Computed values

compound, space group, case, functional, remark, result
m-ZrO2, -, "complex of a Ca atom occupying a Zr lattice site and a C atom occupying an O lattice site, in its lowest form at each charge", HSE06 hybrid DFT, not checked against measurements, "charge-state +4 relaxation volume, Fermi level pinned to the valence band edge 17.2 Å3; ΔV_rel (q = +4, E_F = E_C) 14.9 Å3; ∂E^f/∂ε_biax, (001) plane, tensile ε > 0, q = +4, E_F = VBM -167 meV/%; strain coefficient of the formation energy for uniaxial stress along [100], tension positive, charge state q = +4, E_F = VBM -74 meV/%"
single O vacancy near where Al2O3 meets the As-terminated (001) face of In0.5Ga0.5As, -, "3.0 Å into the amorphous Al2O3 from interface 2, the lower As-terminated (001) face of In0.5Ga0.5As against Al2O3, at a site bonded to 3 Al", r2SCAN meta-GGA, one site in one model; shallow levels aren't counted; includes a wider rearrangement of the stack, thermodynamically stable charge state for all Fermi levels in the In0.5Ga0.5As gap 0.00 e
the reaction HN(CH3)2* → N(CH3)2* + H* on Si/Ti-terminated Ti5Si3(0001), -, -, harmonic transition-state theory on r2SCAN+rVV10//rev-vdW-DF2, "the same calculation in rev-vdW-DF2 missed its lab check on barriers; run without spin, with rev-vdW-DF2's change with spin added; the program warned about an electronic state", "lg(k_fwd/s⁻¹) at 200 °C 6.8; lg(k_fwd/s⁻¹) at 300 °C 7.9; lg(k_fwd/s⁻¹) at 400 °C 8.7; lg(k_rev/s⁻¹) at 300 °C, site-normalised, unit coverages -7.7; log10 of the reactive sticking probability at 300 °C 0.0"
Si4O5N2 on Si(001), -, O atom (bonded to 2 Si at 1.61 to 1.65 Å with an angle of 153°; 2.4 Å from the defect's centre; 0.3 Å into the amorphous Si4O5N2 from the interface) at interstitial H (charge -1; 1.0 Å into the Si from the interface) in a stack, HSE06 ΔSCF, atoms' shifts narrowly missed their lab check; one small model of the interface; a bond of the stack has broken, core-level shift (CLS) of O 1s from its mean binding energy inside the pristine (defect-free) amorphous Si4O5N2 -1.25 eV
gas-phase conversion of Al(CH3)2Cl to Al(CH3)(OOH)Cl via protonolysis by H2O2 with release of CH4, -, -, transition-state theory with Eckart tunneling on PW6B95-D3(BJ)//ωB97X-D3(BJ), the same calculation in ωB97M-V missed its lab check on rates, log10 k_HPL at 100 °C (k in cm³/molecule/s) -14.7; log10 k_HPL at 200 °C (k in cm³/molecule/s) -14.6; log10 k_HPL at 300 °C (k in cm³/molecule/s) -14.5; log10 k_HPL at 400 °C (k in cm³/molecule/s) -14.4
Mn at the Mo(110)/TiN(111) coincidence interface with N-terminated TiN, -, "one solute atom per 0.98 nm², matched at 14:13 surface cells, rotated by 0.8°, TiN strained by 0.2% and -2.7%", r2SCAN meta-GGA, "this method missed its lab check; an idealized interface, with no sites tried inside the TiN; the fracture surfaces are metastable", "solute-induced change in the work of separation per solute atom in the Rice-Wang model, solute on the TiN side after fracture (negative = embrittling) -1.89 eV; shift in the work of separation per unit interface area due to segregation, for cleavage leaving the solute on TiN -0.31 J/m^2"
bixbyite In2O3, Ia-3, "Ir atom occupying an In lattice site, on the In site with 6 O neighbours at a mean 2.18 Å, net spin 3 μB at charge +3 and 2 μB at charge +2", DD-r2SCAN, "from an extrapolated curve; such barriers missed their lab check, and real ones can be far lower", "ΔE_b for electron capture, q = +3 (classical, from potential energy curves along the configuration coordinate) 1.78 eV"
Al(CH3)2Cl* dissociation into Al(CH3)Cl* and CH3* on Rh(100), -, -, r2SCAN+rVV10//rev-vdW-DF2, the same calculation in rev-vdW-DF2 missed its lab check; it probably has a faster way to split; the saddle is mainly another motion than the bond's breaking, reaction barrier measured from the adsorbed reactant 0.03 eV; apparent activation energy relative to the gas-phase reactant -2.69 eV
amorphous HfO2 on monolayer MoS2, -, O atom (bonded to 1 H at 0.96 Å and 2 Hf at 2.10 to 2.16 Å; bonded to the added H; 1.1 Å into the amorphous HfO2 from the interface) at Cl on S's site with added H (charge 0; spin moment 2 μB; 0.5 Å into the monolayer MoS2 from the interface) in a stack, r2SCAN ΔSCF on HSE06+D3(BJ) geometries, atoms' shifts narrowly missed their lab check; one small model of the interface; the mean of any spin-split line, core-level shift (CLS) of O 1s from its mean binding energy inside the pristine (defect-free) amorphous HfO2 1.65 eV
cubic InAs, F-43m, "in shear on (111) along [-1-12], other stresses relaxed", RPBE, the same calculation in r2SCAN missed its lab check, theoretical shear strength at the first true-stress peak 5.47 GPa
bare AlN(000-1)-2×2 surface with Al adatoms, -, "reaction HCl(g) → Cl* + H* (dissociative adsorption; Cl goes to the Al adatom and H to the N rest atom) at an adatom and the nearest rest atom (bare Al and bare N), 1.00 nm² cell", HSE06-D3(BJ)//r2SCAN+rVV10, not checked against measurements, reaction energy relative to the separated reactants -4.39 eV
the aqueous cleavage of the Si-O bond of Si(NH2)2(OH)-OSiH3 (a cluster model of silicon oxynitride) by water (helped by NH3), -, "3 further explicit waters, etchant at 1 mol/L, associative path", ωB97M-V/SMD//B3LYP-D4, this method missed its lab check, relative electronic energy of the product complex (separated reactants set to zero) -37.8 kJ/mol